| formula | symmetry | functional | result |
|---|---|---|---|
| Bi4SnTe7 | P-3m1 | r2SCAN+rVV10 | number of 6s electrons per bismuth atom in filled states 2.0; centroid of the occupied Bi 6s PDOS (E_VBM = 0) -10.95 eV; number of 6p electrons per bismuth atom in filled states 2.6; number of 5s electrons per tin atom in filled states 1.9; centroid of the occupied Sn 5s PDOS (E_VBM = 0) -5.95 eV; number of 5p electrons per tin atom in filled states 1.9 |
| Ti4VRu3 | Pmmm | r2SCAN meta-GGA | number of 3d electrons per titanium atom in filled states 2.8; occupied Ti 3d band center relative to the Fermi level -2.35 eV; number of 3d electrons per vanadium atom in filled states 3.9; occupied V 3d band center relative to the Fermi level -1.80 eV; number of 4d electrons per ruthenium atom in filled states 7.4; occupied Ru 4d band center relative to the Fermi level -2.90 eV |
| Ca3CuAl3Sn2 | P-62m | r2SCAN meta-GGA | number of 5p electrons per tin atom in filled states 3.6; occupied Sn 5p band center relative to the Fermi level -2.19 eV |
| SrMg6Zn2 | P4/mmm | r2SCAN meta-GGA | number of 3d electrons per zinc atom in filled states 10; occupied Zn 3d band center relative to the Fermi level -7.34 eV |
| Mn2ZnGa | I4/mmm | r2SCAN meta-GGA | number of 3d electrons per manganese atom in filled states 5.8; occupied Mn 3d band center relative to the Fermi level -2.72 eV; number of 3d electrons per zinc atom in filled states 9.9; occupied Zn 3d band center relative to the Fermi level -7.68 eV; number of 4s electrons per gallium atom in filled states 1.4; occupied Ga 4s band center relative to the Fermi level -7.35 eV |
| LaYGa2 | Fm-3m | r2SCAN meta-GGA | number of 5d electrons per lanthanum atom in filled states 2.4; occupied La 5d band center relative to the Fermi level -2.23 eV; number of 4f electrons per lanthanum atom in filled states 0.2; occupied La 4f band center relative to the Fermi level -1.08 eV; number of 4d electrons per yttrium atom in filled states 1.9; occupied Y 4d band center relative to the Fermi level -1.95 eV |
| La2MgZn4Al3 | P-4m2 | r2SCAN meta-GGA | number of 5d electrons per lanthanum atom in filled states 2.6; occupied La 5d band center relative to the Fermi level -1.83 eV; number of 4f electrons per lanthanum atom in filled states 0.1; occupied La 4f band center relative to the Fermi level -1.41 eV; number of 3d electrons per zinc atom in filled states 9.9; occupied Zn 3d band center relative to the Fermi level -7.39 eV |
| Mg2PdPt | Fm-3m | r2SCAN meta-GGA | number of 4d electrons per palladium atom in filled states 9.6; occupied Pd 4d band center relative to the Fermi level -3.21 eV; number of 5d electrons per platinum atom in filled states 9.4; occupied Pt 5d band center relative to the Fermi level -3.36 eV |